First-principles data

Within DFT (r2SCAN), ζ-Cu₁₀Sn₃ (0001) (space group P6₃/m) (top layer 4 Cu, then Cu and, on the other side, top layer CuSn₃, then 4 Cu) is found to have a γ_avg of 1.21 J/m^2 and an azimuthally averaged mean surface stress (tensile > 0) of 3.0 N/m. The (101) surface of ScGeO (space group P4/nmm) (ending in GeO over Sc) was studied in DFT (r2SCAN), where its half the trace of the surface stress tensor (tensile positive) equals 1.9 N/m. V_Te in BaZnTe₂O₇ (space group Ama2) (4b site (0.25, 0.43, 0.25)) was studied in r²SCAN with HSE06 band edges (remark: further charges may be stable), where its E_ZPL (electron capture, initial charge +1) equals 1.94 eV, its structural relaxation energy after a defect of charge +1 captures an electron equals 1.07 eV, its mean phonon energy E_ph for capture of an electron by the +1 charge state equals 78 meV, its classical ΔE_b for nonradiative electron capture at charge +1 equals 0.17 eV, its emission maximum assuming radiative electron capture by a center of charge +1 equals 0.87 eV and its full width at half maximum of the emission band at room temperature for electron capture at charge +1 equals 0.72 eV. Within r²SCAN+rVV10, AlTe (space group P6₃/mmc) is found to have an E_exf of 13.9 meV/Å^2, an E_exfol/atom of 50 meV per atom and a monolayer ionization energy of 5.58 eV. Within r²SCAN with HSE06 band edges, O_S in FeAsS (space group P2₁/c) is found to have an E_ZPL (electron capture, initial charge +1) of 0.78 eV, a structural relaxation energy after a defect of charge +1 captures an electron of 0.11 eV, a mean phonon energy E_ph for capture of an electron by the +1 charge state of 43 meV, a Huang–Rhys factor (lower bound) for electron capture in the +1 charge state of 2.6, a classical ΔE_b for nonradiative electron capture at charge +1 of 1.04 eV and an emission maximum assuming radiative electron capture by a center of charge +1 of 0.67 eV. Within hybrid DFT (HSE06), Ge_P in Ba₃Si₄P₆ (space group P2₁/m) (reduced coordinates (0.1, 0.25, 0.41), position 2e) is found to have an ε(-/0) − E_v of 0.69 eV and an E_c − ε(-/0) of 0.39 eV. Within r²SCAN+rVV10, ordered Hf₀.₅Zr₀.₅S₃ (001) (space group Pm) (top layer 2 S, then Zr, from the bulk band edges) is found to have a VBM depth below vacuum of 6.11 eV. The Sr_Hf-La_Zr associate in ordered Hf₀.₅Zr₀.₅O₂ (space group Pc) (alloy with ordered site occupancy) was studied in DFT (r2SCAN), where its metastable ε(2-/-) − E_v equals 0.78 eV and its metastable ε(3-/2-) − E_v equals 0.45 eV.